## half-Heusler CuMgBi, at a pressure of 3 GPa
DFT-r2SCAN results
N(E) within ~0.2 eV of E$_F$: 0.144 states/eV per atom